Computed values

La$_{3}$Ni$_{7}$Cu$_{2}$ in #12 by SevenNet-0 (machine-learned potential) (remark: without LO-TO splitting) => highest zone-center phonon 239 cm⁻¹
La8PtAu2 in C2/m by DFT (PBEsol) (remark: without LO-TO splitting) => highest zone-center phonon 127 cm⁻¹
V2CrS6 in C2/m by rVV10 (remark: without LO-TO splitting) => highest zone-center phonon 400 cm⁻¹
YHf$_{2}$Zr$_{3}$N$_{6}$ in #12 by SevenNet-l3i5 (machine-learned potential) (remark: without LO-TO splitting) => highest zone-center phonon 497 cm⁻¹
GaAlBi2 in I-42d by PET-OMat-S (machine-learned potential) (remark: without LO-TO splitting) => highest zone-center phonon 269 cm⁻¹
La$_{4}$AsTe$_{3}$ in #166 by PET-MAD-S 1.6 (machine-learned potential) (remark: without LO-TO splitting) => highest zone-center phonon 151 cm⁻¹
LuInI$_{6}$ in #5 by PET-MAD-S 1.6+D3(BJ) (machine-learned potential) (remark: without LO-TO splitting) => highest zone-center phonon 157 cm⁻¹
Pd$_{2}$Au$_{3}$CuSn$_{6}$ in #12 by DFT (PBEsol) (remark: without LO-TO splitting) => highest zone-center phonon 210 cm⁻¹
YFe$_{4}$As$_{2}$ in #136 by MACE-MPA-0 (machine-learned potential) (remark: without LO-TO splitting) => highest zone-center phonon 227 cm⁻¹
LaAgAl4Ge2 in R-3m by PET-OMat-S (machine-learned potential) (remark: without LO-TO splitting) => highest zone-center phonon 267 cm⁻¹
Pd$_{5}$Au in #12 by PET-OMat-S (machine-learned potential) (remark: without LO-TO splitting) => highest zone-center phonon 202 cm⁻¹
TiNbAu in #129 by DFT (PBEsol) (remark: without LO-TO splitting) => highest zone-center phonon 252 cm⁻¹